First-principles data

Au2CdGeSe2Te2 in Fmm2, orthorhombic
functional: PET-OMAD-S (machine-learned potential)
remark: without LO-TO splitting
highest-frequency Γ mode without LO–TO splitting: 220 cm⁻¹

YCu2O4 in I41/a, -1.5% biaxial strain in the (001) plane
functional: vdW-DF2
net magnetization: 0.13 μB per atom

Ba2PdHg3Ga4 in P-4m2, tetragonal
functional: HSE12s
electronic DOS in a window of about ±0.2 eV centered on the Fermi energy: 0.364 states/eV per atom

NiZnC4N4 in P4_2/mcm, tetragonal, external pressure of 3 GPa
functional: GGA-PBEsol
calculated band gap: 3.08 eV

CaC2-type yttrium dicarbide, ε_[110] = -2%, uniaxial
functional: LDA
electronic DOS in a window of about ±0.2 eV centered on the Fermi energy: 0.237 states/eV per atom
average electron speed at the Fermi level: 9.886 10⁵ m/s
strain-induced change in total energy: 4.283 meV atom⁻¹
uniaxial stress (tension positive): -5.439 GPa

LaCuGe in P6_3/mmc, hexagonal
functional: GGA-PBEsol
cell volume per atom: 21.2 Å3/atom

Cs2SiH6 in Fm-3m, cubic, ε_[001] = +1%, uniaxial
functional: GGA-PBEsol
cell volume per atom: 16.1 Å3/atom

CoPtCu3Al3 in P4mm, tetragonal, in the CoPtNi3Al3 lattice
functional: PBEsol+SOC
net magnetization: 0.04 μB per atom

C4H5PO4S in P-1, triclinic
functional: r²SCAN+rVV10
cell volume per atom: 11.7 Å3/atom

HfTiCoIn in P4mm, -2% uniaxial strain along [110]
functional: r²SCAN
electronic DOS in a window of about ±0.2 eV centered on the Fermi energy: 0.790 states/eV per atom
average electron speed at the Fermi level: 2.698 10⁵ m/s
spin polarization near the Fermi level: 4.03 %
maximum site-projected spin moment: 1.210 μB

Hg4SrAs2 in R-3m, rhombohedral
functional: GGA-PBEsol
electronic DOS in a window of about ±0.2 eV centered on the Fermi energy: 0.298 states/eV per atom

Rh2MnIn in P4/mmm, tetragonal
functional: SCAN
electronic DOS in a window of about ±0.2 eV centered on the Fermi energy: 0.449 states/eV per atom
average electron speed at the Fermi level: 3.827 10⁵ m/s
spin polarization near the Fermi level: 49.03 %
maximum site-projected spin moment: 3.860 μB

PtS2O8 in C2/m, monoclinic
functional: r²SCAN+rVV10
bulk modulus K: 26 GPa

C22H18O2 in P-1, at 2 GPa
functional: HSE06+D3(BJ)
remark: doubtful
electron band mass: 4.67 m0

Au2SnTe3 in Cmc2_1, orthorhombic
functional: SCAN
electronic DOS in a window of about ±0.4 eV centered on the Fermi energy: 0.338 states/eV per atom

LuNbO4 in I41/amd
functional: GGA-PBEsol
calculated smallest direct gap: 3.978 eV